According to r2SCAN meta-GGA, Hf1 Mn3 Rh4 (Im3̄m, cubic) has a nearest-neighbour bond length d(Hf–Rh) of 2.68 Å and a nearest-neighbour bond length d(Mn–Rh) of 2.68 Å.

According to r2SCAN meta-GGA, Ge1 N3 Sc4 (P6₃/mmc, hexagonal) has a nearest-neighbour bond length d(Sc–N) of 2.18 Å and a nearest-neighbour bond length d(Sc–Ge) of 2.87 Å.

At the r2SCAN meta-GGA level, Ba1 Ge3 Ni5 (Cmcm, orthorhombic) shows a nearest-neighbour bond length d(Ni–Ge) of 2.33 Å and a nearest-neighbour bond length d(Ba–Ge) of 3.26 Å.

At the r2SCAN+rVV10 level, VSe2 (R-3m) shows a nearest-neighbour bond length d(V–Se) of 2.49 Å.

At the r2SCAN meta-GGA level, Fe2Co5AlB2 (P4/mbm) shows a nearest-neighbour bond length d(Co–B) of 1.99 Å, a nearest-neighbour bond length d(Fe–B) of 2.38 Å and a nearest-neighbour bond length d(Co–Al) of 2.39 Å.

At the r2SCAN meta-GGA level, Nb1 Ru1 Si1 (Pnma, orthorhombic) shows a nearest-neighbour bond length d(Ru–Si) of 2.39 Å and a nearest-neighbour bond length d(Nb–Si) of 2.72 Å.

At the r2SCAN meta-GGA level, In1 Sc5 Si2 (I4/mcm, tetragonal) shows a distance between nearest silicon atoms of 2.68 Å, a nearest-neighbour bond length d(Sc–Si) of 2.75 Å and a nearest-neighbour bond length d(Sc–In) of 3.06 Å.

At the r2SCAN meta-GGA level, Cu1 Ge2 La2 Pt1 (P6̄m2, hexagonal) shows a nearest-neighbour bond length d(Cu–Ge) of 2.48 Å, a nearest-neighbour bond length d(Pt–Ge) of 2.48 Å and a nearest-neighbour bond length d(La–Ge) of 3.26 Å.